compound	symmetry	theory	energy of formation [eV/atom]
NpCoGa7	P4mm	r²SCAN	-0.21